First-principles data

Hf2SeBr2 (space group P63/mmc) was studied in r2SCAN+D4, where its exfoliation energy equals 13.0 meV/Å². Within r2SCAN+U+rVV10, NbNiF8 (space group R3) (remark: the magnetic order is undecided) is found to have a largest atomic moment of 1.97 μB, a magnetisation of 0.16 T, a size of the spin polarisation at Fermi level of 100 % and a lead of parallel spins over the best other order of 0.0 meV per magnetic atom. Ba2La2NiAs4 (space group Pm) was studied in DFT-r2SCAN, where its largest atomic moment equals 0.41 μB, its magnetisation equals 0.01 T, its size of the spin polarisation at Fermi level equals 25 % and its lead of parallel spins over the best other order equals -5 meV per magnetic atom. Within r2SCAN+rVV10, MgSiO2(TeO3) (space group Pbcn) is found to have a density of 4.20 g/cm³, an energy above competing phases of 27 meV/atom and a cohesive energy of 5.28 eV/atom. Al2MnB6 (space group R-3m) was studied in DFT-r2SCAN, where its density equals 3.81 g/cm³, its energy above competing phases equals 43 meV/atom, its cohesive energy equals 5.40 eV/atom and its states at Fermi level equals 0.11 per eV per atom. Co7Ge3 (space group C2/m) was studied in DFT-r2SCAN, where its calculated band gap equals 0.00 eV. Within DD-r2SCANH with spin-orbit coupling, HgSrSb2O7 (space group Imma) is found to have an excess of the least direct gap over the band gap by DD-r2SCANH of 0.41 eV. Within PET-MAD corrected by r2SCAN, by classical dynamics at 300 K, Zr3N (space group Pnma) (temperature: 1200) is found to have a linear thermal expansion at 300 K in dynamics under a potential corrected by DFT of 6.8 10⁻⁶/K.